With DFT (r2SCAN), we obtain for the (001) surface plane of lead(IV) sulfide (PbS2) in Pnnm (thickness t = 10.9 Å) an ionization energy of 4.3 eV. With DFT (PBEsol), we obtain for a sheet of MnPt2Se6 an EA of 4.9 eV. Calculations on MgLaZn2In in I-4m2 with hybrid DFT (HSE06) yield a density of states within about 0.4 eV of the Fermi energy of 0.438 states/eV per atom. Calculations on TaRhZn2 in Cmm2 with hybrid DFT (HSE06) yield a theoretical band gap of 0.0 eV.